DFT results

Formula; Space group; System; Functional; Remark; Result
tetragonal GdPd2O4; I4_1/a, no. 88; neutral vacancy on the gadolinium sublattice (VGd), periodic cell with 28 atoms; PBEsol+DMFT; -; "largest lasting moment of a d shell in the paramagnet 0.340 μB; largest instantaneous moment of a d shell 1.201 μB"
tetragonal ZrV4Ru5; P4/mmm, no. 123; neutral vacancy on the zirconium sublattice (v_Zr), periodic cell with 40 atoms; HISS; -; density of states within about 0.4 eV of the Fermi level 0.807 states/eV per atom
Fe2NiP; P1; Mo substituting for Fe (next to 7 Fe, 3 Ni and 4 P), 1 in 16; vdW-DF2; doubtful: it includes the strain energy of another functional's geometry; substitution energy 0.47 eV
orthorhombic Mg2LaPd (001); Cmcm, no. 63; thickness t = 12.4 Å; r2SCAN+SOC; -; work function 3.29 eV
Ba2Zn3In2; C2/m; Al substituting for Zn (4-fold site), 1 in 12; PET-OMat-S (machine-learned potential); -; substitution energy 0.08 eV
trigonal Mg2B; P-3m1, no. 164; carbon replacing boron (CB), 1 of 18 replaced; rev-vdW-DF2; doubtful: it includes the strain energy of another functional's geometry; substitution energy 0.76 eV
TiPtSi; P63mc; neutral Pt-on-Si antisite, 36-atom cell; DFT-HSE06; -; density of states within about 0.4 eV of the Fermi level 0.281 states/eV per atom
La3AuGa2; P4/mmm; (110) surface, 5.3 Å film; DFT-r2SCAN; -; density of states within about 0.2 eV of the Fermi level 1.177 states/eV per atom
Hg2Zn3Se4Te; R3m; (010) surface, 4.2 Å film; DFT-HSE06; -; calculated band gap 2.48 eV
tetragonal ordered Ta0.75Nb0.25Co2; P-4m2, no. 115; neutral niobium-on-tantalum antisite defect (NbTa) (next to 12 Co and 4 Ta), 24-atom cell, μ_i = μ_i(pure element); N12; doubtful: it includes the strain energy of another functional's geometry; formation energy 0.15 eV
orthorhombic Cu2HgGeSe3Te; Amm2, no. 38; -; PET-OMat-S (machine-learned potential); -; volume 25.4 Å³/atom
tetragonal Ti4PtZn (101); P4/mmm, no. 123; thickness t = 8.9 Å; WC; -; density of states within about 0.2 eV of the Fermi level 1.040 states/eV per atom
Ba2SrIn; P4mm; -; DFT-r2SCAN; -; density of states within about 0.4 eV of the Fermi level 1.119 states/eV per atom
orthorhombic AgCu2AsS4; Pmn2_1, no. 31; -; r2SCAN+D3(BJ); doubtful: it includes the strain energy of another functional's geometry; formation energy -0.27 eV/atom
tetragonal Sc2Cu2In (101); P4/mbm, no. 127; thickness t = 12.3 Å; r2SCAN+SOC; -; calculated band gap 0.00 eV
trigonal ordered Hf0.75Zr0.25S1.75Se0.25; P3m1, no. 156; antimony replacing hafnium (SbHf) (site 2 of 3), 1 of 12 replaced; r2SCAN+rVV10+SOC; doubtful: it includes the strain energy of another functional's geometry; substitution energy 4.79 eV
VGa3; I4/mmm; (100) surface, 3.7 Å film; DFT-r2SCAN; -; magnetic moment 0.65 μB/atom
cubic HfRuRhIn; F-43m, no. 216; neutral vacancy on the hafnium sublattice (VHf), periodic cell with 32 atoms; DFT-r2SCAN; -; density of states within about 0.4 eV of the Fermi level 0.381 states/eV per atom
orthorhombic RbAu2AsS4 (001); I222, no. 23; thickness t = 8.6 Å; DFT-HSE06; -; electron affinity 3.42 eV
tetragonal KLiS (100); P4/nmm, no. 129; thickness t = 12.8 Å; DFT-r2SCAN; -; ionization potential 4.21 eV
monoclinic Ba2VSeS3; P2_1, no. 4; -; PET-OMat-S (machine-learned potential); -; bulk modulus 25 GPa
trigonal TiSn3S8; P3m1, no. 156; nitrogen replacing sulfur (NS) (site 6 of 8), 1 of 24 replaced; rVV10; -; "net spin moment of the cell 1 μB; largest spin moment on one atom 0.629 μB"
tetragonal MgCuP; P4/nmm, no. 129; -; PET-OMat-S (machine-learned potential); -; "elastic constant C44 53.82 GPa; Poisson's ratio (Hill average) 0.289"
tetragonal ordered ScRu2Ga0.5Al0.5; P4/mmm, no. 123; -; PET-MAD-S 1.6 (machine-learned potential); -; volume 14.8 Å³/atom
tetragonal YZnGa3; I4mm, no. 107; -; DFT (LDA); -; density of states within about 0.2 eV of the Fermi level 0.233 states/eV per atom
CsRbHgTe; F-43m; Sb substituting for Te, 1 in 8; DFT (LDA); doubtful: it includes the strain energy of another functional's geometry; substitution energy 2.34 eV
hexagonal YCu3Ga2; P6_3/mmc, no. 194; -; r2SCAN+D3(BJ)-ATM; -; density of states within about 0.4 eV of the Fermi level 0.401 states/eV per atom
rhombohedral Na2YInI6; R3, no. 146; neutral vacancy on the sodium sublattice (VNa) (site 2 of 2), 30-atom cell, μ_i = μ_i(pure element); MS2; doubtful: it includes the strain energy of another functional's geometry; formation energy 2.79 eV
triclinic Cu2ZrSTe2; P-1, no. 2; neutral zirconium-on-copper antisite defect (ZrCu) (next to 1 Cu, 2 S, 2 Te and 2 Zr), 24-atom cell, μ_i = μ_i(pure element); DFT-PBEsol; doubtful; formation energy -0.09 eV
rhombohedral FeCo2NiSe6; R3, no. 146; magnesium replacing cobalt (MgCo) (site 2 of 2), 1 of 6 replaced; PBEsol+DMFT; -; "largest lasting moment of a d shell in the paramagnet 2.042 μB; largest instantaneous moment of a d shell 2.468 μB"
monoclinic BaSrCrO4; P2_1/m, no. 11; -; HISS; -; electron effective mass 1.03 m_e
orthorhombic Mn6Fe4CoGe; Amm2, no. 38; -; optPBE-vdW; -; magnetic moment 1.54 μB/atom